Simulation summary

1. Al3Ni [Pnma], point defect Ni_i: DFT-r2SCAN defect relaxation volume (192-site supercell) 9.2 Å^3, separation between the defect atom and its nearest Al neighbour 2.22 Å
2. CoSi [P213], point defect Zn_Si: DFT-r2SCAN defect relaxation volume (216-site supercell) 3.1 Å^3, separation between the defect atom and its nearest Co neighbour 2.38 Å, net atomic charge of the Zn defect atom from Bader analysis 0.31 e
3. L12 Al3Sc [Pm-3m], point defect Sb_Al: DFT-PBEsol (remark: not checked against measurements) V_rel 7.7 Å^3, min. slope of formation energy vs. (001) in-plane biaxial tensile strain across orientational variants of the defect -70 meV/%, largest (most positive or least negative) strain derivative of the formation energy among defect orientations, (001) biaxial tension -67 meV/%, rate of change of the formation energy with uniaxial-stress tensile strain along [100], lowest value over orientations -30 meV/%, dE_f/dε for uniaxial stress ∥ [100] (ε > 0 in tension, max. over orientations) -28 meV/%
4. baddeleyite-type HfO2, point defect Ti_i, lowest-energy state along the hop path: DFT-r2SCAN (remark: a rival form or path lies close; an unsure charge correction; not checked against measurements) charge-state +4 relaxation volume, Fermi level pinned to the valence band edge 11.9 Å^3, relaxation volume in charge state +4 with the Fermi level at the conduction band minimum 15.3 Å^3
5. w-AlN, point defect C_N, charge-state-specific ground-state geometry: DFT-HSE06 (remark: not checked against measurements) Ω_rel at q = 0 3.8 Å^3, formation energy sensitivity to equibiaxial tensile strain in the (001) plane for the defect with charge 0, ∂E_form/∂ε -135 meV/%, dE_f/dε for uniaxial stress ∥ [100] (ε > 0 in tension, q = 0, min. over orientations) -52 meV/%, strain sensitivity of the defect formation energy under [100] uniaxial tensile stress, signed maximum over orientations (q = 0) -46 meV/%
6. cubic BN, point defect Fe_B, charge-state-specific ground-state geometry: DFT-r2SCAN (remark: not checked against measurements) charge-state +1 relaxation volume, Fermi level pinned to the valence band edge 7.7 Å^3, relaxation volume in charge state +1 with the Fermi level at the conduction band minimum 8.2 Å^3, biaxial strain coefficient of the formation energy ((001) plane, tensile strain positive) in charge state +1, Fermi energy at the valence-band maximum -295 meV/%, formation energy change per unit tensile strain under [110] uniaxial stress, q = +1, E_F at the valence band maximum -148 meV/%
7. anatase TiO2 [I41/amd], C on O's site next to a vacancy of O, in the lowest form on its migration path: DFT-r2SCAN (remark: a rival form or path lies close; not checked against measurements) Ω_rel at q = 0 8.2 Å^3
8. rutile GeO2, point defect Zn_Ge, charge-state-specific ground-state geometry: DFT-HSE06 (remark: not checked against measurements) Ω_rel at q = 0 8.7 Å^3